Ni2AuCu8 (C2/m, #12) / vdW-DF3-opt1 / density of states within about 0.4 eV of the Fermi level: 0.511 states/eV per atom
Y4P3Se (I4/mmm) / DFT (LDA) / density of states within about 0.4 eV of the Fermi level: 0.234 states/eV per atom
Nb2Ru4LiIn (P4/mmm) / DFT-PBEsol / volume: 14.8 Å³ per atom
SrCaAu2Zn2(11-20) surface (P-3m1, #164), 4.5 Å film / DFT (LDA) / theoretical band gap: 0.00 eV